γ-Ca₂GeO₄ (010)/pyroxene-type BiGaO₃ (001) junction by r2SCAN+rVV10 with HSE06 band edges → VBO (Ca₂GeO₄ relative to BiGaO₃) -1.14 eV, CBO (Ca₂GeO₄ relative to BiGaO₃) 1.37 eV
tetragonal HgCdTe₂ (100) [zincblende (110)]/cubic MgAl₂O₄ (110) junction by r2SCAN+rVV10 with HSE06 band edges → VBO (HgCdTe₂ relative to MgAl₂O₄) 3.03 eV, CBO (HgCdTe₂ relative to MgAl₂O₄) -3.80 eV
rhombohedral InSe (0001)/rhombohedral LaAlO₃ (0001) junction by r2SCAN+rVV10 with HSE06 band edges → VBO (InSe relative to LaAlO₃) 1.49 eV, CBO (InSe relative to LaAlO₃) -2.63 eV
cubic CdTe (110)/cubic InSb (110) junction by r2SCAN+rVV10 with dielectric-dependent hybrid r2SCAN band edges → VBO (CdTe relative to InSb) -0.91 eV; vs observed: the interface of InSb with CdTe: valence band offset = 0.87 eV (in size, (100) face, room temperature deposit, not ordered, abrupt interface, soft X-ray photoemission)
hexagonal MgTe (101̄0)/cubic antiperovskite Na₃OCl (100) junction by r2SCAN+rVV10 with HSE06 band edges → VBO (MgTe relative to Na₃OCl) 1.27 eV, CBO (MgTe relative to Na₃OCl) 0.72 eV
orthorhombic perovskite BaTiO₃ (100)/tetragonal Cu₂ZnGeSe₄ (001) junction by r2SCAN+rVV10 with HSE06 band edges → VBO (BaTiO₃ relative to Cu₂ZnGeSe₄) -2.10 eV, CBO (BaTiO₃ relative to Cu₂ZnGeSe₄) 0.62 eV
orthorhombic SrSnO₃ (010)/double perovskite Ca₃WO₆ (001) junction by r2SCAN+rVV10 with HSE06 band edges → VBO (SrSnO₃ relative to Ca₃WO₆) 0.14 eV, CBO (SrSnO₃ relative to Ca₃WO₆) -0.91 eV
P213 RuSi(110) on F-43m GaN(110) by r2SCAN+rVV10 with HSE06 band edges → VBO (RuSi relative to GaN) 1.91 eV, CBO (RuSi relative to GaN) -0.40 eV